At the PBEsol level, the (110) surface of TiNb2Mo in F-43m (6.8 Å film) shows a work function of 4.67 eV.
According to LDA, W_Zr in orthorhombic Al3Zr2 in Fdd2 (sublattice concentration 1/12) (remark: doubtful: it includes the strain energy of another functional's geometry) has a substitution energy of 1.32 eV.
At the PET-OMat-S (machine-learned potential) level, vanadium at the Zr position (site 1 of 2) in rhombohedral B2Co3Zr in R-3m (sublattice concentration 1/6) shows a substitution energy of 1.24 eV.
At the r2SCAN level, the (10-10) rhombohedral F6MoV surface in R-3 (film thickness 4.5 Å) shows an ionization potential of 6.25 eV.
At the HSE06 level, monoclinic AlBGaIn3P6 in Cm shows a volume of 21.1 Å³ per atom.
According to r2SCAN, Zr substituting for V in Mg2VO4 in Fd-3m (1 in 4) has a density of states within about 0.4 eV of the Fermi level of 0.177 states/eV per atom, a spin polarisation near the Fermi level of 99.97 %, a net spin moment of the cell of 3 μB and a largest spin moment on one atom of 0.891 μB.
According to r2SCAN+SOC, Pb_i^0 in triclinic Pb3SSe2 in P-1 (pure-element reservoirs, 24-atom supercell) (remark: doubtful: it includes the strain energy of another functional's geometry) has a defect formation energy of 2.37 eV.
At the HSE06 level, the (101) surface of CrCo5Ga4 in P4/mmm (8.3 Å film) (remark: doubtful) shows a work function of 4.17 eV.
According to PBEsol, N_i^0 in rhombohedral CoHf2V3 in R-3m (pure-element reservoirs, 24-atom supercell) has a defect formation energy of -1.30 eV.
At the SCAN+rVV10 level, a free-standing 2D crystal of In3Se4 (remark: doubtful) shows a work function of 5.16 eV.
According to PBEsol, cubic RhRuVZn in F-43m has a lowest optical phonon at the zone centre (negative if imaginary) of 183.4 cm⁻¹.
At the EAM (force field) level, the (1 1 0) monoclinic Al7Ti3 surface in C2/m (film thickness 11.2 Å) shows a surface energy of 1.14 J/m².
At the EAM (force field) level, hexagonal AlCoTi in P6_3/mmc (remark: doubtful: it relaxed to a cell whose proportions differ from the given one's by over 8%) shows a bulk modulus of 92 GPa.
At the HSE06 level, S_O in tetragonal BiLa2O2 in I4/mmm (sublattice concentration 1/10) shows a density of states within about 0.4 eV of the Fermi level of 0.151 states/eV per atom.
According to r2SCAN, monoclinic CdHg2Te6Zn3 in Cm has a lattice constant a of 14.85 Å, a lattice constant b of 4.469 Å and a lattice constant c of 12.72 Å.
According to r2SCAN, tetragonal LaO6Ti2 in I-42m has an energy of formation of -3.19 eV per atom.